According to r2SCAN, a Zn atom (bonded to 4 O; 3.09 Å from the defect) at interstitial H (charge -1; as a hydroxyl; nearest metals Ga at 2.4 Å, Ga at 2.4 Å, Zn at 2.6 Å, Zn at 3.1 Å and Zn at 3.1 Å) in amorphous InGaZnO4 (remark: not checked against measurements; a learned potential made the glass; metals trap two of the electrons, and in HSE06 such forms are almost never as stable as charge +1; includes a lasting rearrangement of the glass; without the cell's charged background, about 0.2 eV higher per unit of positive charge; with the core hole its sign may differ) has a Zn 1s binding energy shift in the initial-state approximation, relative to the Zn mean in the pristine film of -0.08 eV and a defect-induced initial-state shift in the Zn 1s binding energy of the same atom of 0.10 eV.